Computed values

Within r2SCAN+D3(BJ), HfSn3S2Se6 [P2/m] is found to have a lattice constant a of 6.557 Å, a lattice constant b of 3.761 Å and a lattice constant c of 12.34 Å.
P_O (next to 1 In and 2 Ta) in wolframite-type InTaO4 (P doping level: 3.12%) was studied in r²SCAN, where its lattice constant a equals 4.869 Å, its lattice constant b equals 5.854 Å, its lattice constant c equals 5.220 Å, its mean distance from the doped site to its 3 nearest neighbours equals 2.428 Å and its change in volume per atom equals 2.485 %.
Within r²SCAN, FeCoP4 [P2/m] is found to have a lattice constant a of 4.882 Å, a lattice constant b of 2.810 Å and a lattice constant c of 5.605 Å.
Within r²SCAN, YPtPdIn [P63mc] is found to have a lattice constant a of 4.561 Å and a lattice constant c of 8.965 Å.
Within r2SCAN+D3(BJ), C_Se in β-InSe [P63/mmc] (1 out of 16) is found to have a lattice constant a of 4.010 Å, a lattice constant c of 16.73 Å, a mean distance from the doped site to its 3 nearest neighbours of 2.168 Å and a change in volume per atom of -2.294 %.
Within r²SCAN, Ge2Si [P31m] is found to have a lattice constant a of 6.818 Å and a lattice constant c of 6.493 Å.
Within HSE06, Hf_Ti in β-Ba2TiO4 (1 out of 4) is found to have a lattice constant a of 6.225 Å, a lattice constant b of 7.715 Å, a lattice constant c of 11.93 Å, a mean distance from the doped site to its 4 nearest neighbours of 1.941 Å and a change in volume per atom of 2.173 %.
Cs_K in KAuS3 [C2/c] (1 out of 6) was studied in r²SCAN, where its lattice constant a equals 6.393 Å, its lattice constant b equals 12.32 Å, its lattice constant c equals 7.283 Å, its mean distance from the doped site to its 5 nearest neighbours equals 3.454 Å and its change in volume per atom equals 2.520 %.
Within r²SCAN, Ge7Si [P-4m2] is found to have a lattice constant a of 3.993 Å and a lattice constant c of 11.25 Å.
Within r²SCAN, TiIrCoSi [F-43m] (remark: not the ground state) is found to have a lattice constant a of 5.933 Å.
Within r²SCAN, Au substituting for Cd in AgCuCdSiS4 [I-4] (1 in 4) is found to have a lattice constant a of 5.554 Å, a lattice constant c of 10.59 Å, a mean distance from the doped site to its 4 nearest neighbours of 2.508 Å and a change in volume per atom of -0.705 %.
Within r²SCAN, Ge_Si in PtNiSi [P4/nmm] (1 out of 8) is found to have a lattice constant a of 3.566 Å, a lattice constant c of 6.020 Å, a mean distance from the doped site to its 9 nearest neighbours of 2.499 Å and a change in volume per atom of 0.934 %.
NaBe4As3 [P4/mmm] was studied in r²SCAN, where its lattice constant a equals 3.722 Å and its lattice constant c equals 9.442 Å.
Within PBEsol, Mo_W in Nb2WCo8Al [R3m] (1 out of 4) is found to have a lattice constant a of 4.652 Å, a lattice constant c of 22.81 Å, a mean distance from the doped site to its 16 nearest neighbours of 2.756 Å and a change in volume per atom of 0.005 %.
Within r²SCAN, Ga_Cd in Pb4CdS5 [I4] (1 out of 4) is found to have a lattice constant a of 9.241 Å, a lattice constant c of 5.982 Å and a change in volume per atom of -0.275 %.
Within r²SCAN, LaSe2 [C2/m] is found to have a lattice constant a of 8.397 Å, a lattice constant b of 5.393 Å and a lattice constant c of 7.998 Å.